DFT results

* LiSc3Rh4 (Im-3m): r2SCAN meta-GGA magnetic moment 0.00 μB per atom
* NiHfF6 (R-3), (01-12) surface: r2SCAN+U E$_{vac}$ − E$_{VBM}$ 9.33 eV
* tetragonal Al$_6$Fe$_5$ (I4/mmm, no. 139): r2SCAN meta-GGA color coordinate difference a* − b* -1.3
* monoclinic NiO$_6$SeZn$_2$ (C2/c, no. 15): HSE06 hybrid DFT (remark: without scattering by spins) phonon thermal conductivity along a at 300 K from the BTE with HSE06 force constants 10.34 W/mK, lattice thermal conductivity along the b axis at 300 K from the Boltzmann transport equation with HSE06 13.46 W/mK, κ$_L$,c (300 K, BTE, HSE06) 14.43 W/mK, directionally averaged lattice thermal conductivity κ$_L$ of the isotopically pure crystal at 300 K from the HSE06 phonon BTE 12.95 W/mK, BTE-calculated κ$_{latt}$ in the direction of easiest heat flow at 300 K (DFT-HSE06) 14.45 W/mK
* rhombohedral SSbSc$_2$ (R$\bar{3}$m, no. 166): r2SCAN meta-GGA magnetic moment 0.00 μB per atom
* L12 Ir$_3$V, (221)-oriented surface: r2SCAN meta-GGA surface energy 3.07 J m⁻²
* trigonal NbSSe (P$\bar{3}$m1, no. 164): r2SCAN+rVV10 polarization contrast in reflectance at 633 nm 12 points
* AgFe2Mo3O12 (P-1): r2SCAN+U ρ$_{calc}$ 4.52 g cm⁻³, energy relative to the most stable decomposition products 19 meV/atom
* orthorhombic Pd$_4$Zn$_4$Zr$_3$ (Immm, no. 71), spin-paired calculation: r2SCAN meta-GGA formation energy per atom -0.48 eV/atom
* triclinic Co$_3$Cr$_4$O$_{24}$P$_6$ (P$\bar{1}$, no. 2): HSE06 hybrid DFT calculated E$_g$ 3.98 eV
* tetragonal Hf$_2$Zn$_3$ (I4/mmm, no. 139): r2SCAN meta-GGA magnetic moment 0.00 μB per atom
* cubic Ca$_3$O$_{12}$Si$_3$Ti$_2$ (Ia$\bar{3}$d, no. 230): r2SCAN meta-GGA bulk modulus K 150 GPa
* cubic K$_2$O$_3$Sn$_2$, temperature: 900, bands: hse06, carriers: electrons, doping: 19: AMSET without the carriers' screening of phonons (r2SCAN's bands fitted to HSE06's, without spin-orbit coupling) Seebeck coefficient calculated with AMSET at 900 K and an electron concentration of 10¹⁹ cm⁻³ -529 uV/K, (S²σ)_max (n-type, T = 900 K, AMSET) 18.0 μW/(cm K²), AMSET power factor at 900 K and optimal electron doping along the most favourable axis 18.0 μW/(cm K²), AMSET n-type PF_best/PF_worst at 900 K and the optimal doping for the best axis 1.0, ZT at optimal n-type doping (T = 900 K, assumed κ$_L$) 0.91
* monoclinic C$_3$Ho$_2$Mo$_2$ (C2/m, no. 12): Meep, on r2SCAN image contrast of the mask's dense lines 95.2 %, mask-induced best-focus difference between two pitches 7.2 nm
* hexagonal CaCu$_3$Zn$_2$ (P6/mmm, no. 191): r2SCAN meta-GGA ρ(300 K) for 8 nm × 8 nm wire (r2SCAN, SOC-corrected where applicable) 9.8 μΩ-cm, r2SCAN Drude scattering time τ of electrons at 300 K, including any SOC correction 13.9 fs, phonon contribution to the resistivity at 77 K from Ziman's formula with the r2SCAN functional and any spin-orbit coupling (SOC) correction 1.25 μΩ-cm, unscreened free-carrier plasma energy (r2SCAN meta-GGA, any SOC correction included) 7.04 eV, r2SCAN phonon-limited temperature coefficient of resistivity α at 300 K with any correction for spin-orbit coupling 0.354 % per K, maximum-to-minimum directional resistivity ratio from r2SCAN with any spin-orbit coupling correction 2.08
* Y4In4O11 (P1): r2SCAN meta-GGA ρ$_{calc}$ 6.42 g cm⁻³, energy relative to the most stable decomposition products 138 meV/atom, atomization energy per atom 5.73 eV/atom
* tetragonal N$_4$Sc$_4$Zr (I4/m, no. 87): r2SCAN meta-GGA cell volume per atom 12.9 Å3/atom
* CaAs2P (P-1), temperature: 300: Boltzmann equation in the hybrid HSE06 HSE06-BTE ⟨κ$_l$⟩ at 300 K 3.24 W/mK, HSE06-BTE phonon thermal conductivity at 300 K, minimised over all directions 2.26 W/mK, highest-to-lowest directional ratio of lattice thermal conductivity κ$_l$ at 300 K obtained by solving the BTE with HSE06 1.95, mean frequency-normalised phonon linewidth at 300 K from HSE06 Boltzmann transport 1.70 %, off-diagonal fraction κ$_{OD}$/κ$_L$ at 300 K from phonon Boltzmann transport at the HSE06 level 3.34 %
* tetragonal MgSb$_2$ (I4$_1$22, no. 98), temperature: 600, carriers: electrons, doping: 19: r2SCAN meta-GGA longitudinal elastic constant c$_l$ (input to AMSET) 52 GPa
* tetragonal PdSb$_2$Tb (P4/nmm, no. 129): r2SCAN meta-GGA formation energy per atom -0.89 eV/atom
* Ra2MgO3 (Immm): HSE06 hybrid DFT calculated E$_g$ 2.41 eV
* orthorhombic CsLaTe$_3$Zn (Cmcm, no. 63): r2SCAN+rVV10 largest eigenvalue of κ$_{lat}$ (r2SCAN, phonon BTE, T = 300 K) 1.40 W/mK
* Gd3CuO6 (P-1), temperature: 300: r2SCAN+U four-phonon contribution to the total scattering rate of heat-carrying phonons at 300 K (BTE, r2SCAN+U) 13.9 %, mean free path at which the normalized cumulative κ$_{ph}$ reaches 0.5 at 300 K in r²SCAN+U BTE calculations 17.4 nm
* T2-Al$_2$C$_2$Mg, (10$\bar{1}$1)-oriented surface: r2SCAN meta-GGA surface energy 1.60 J m⁻²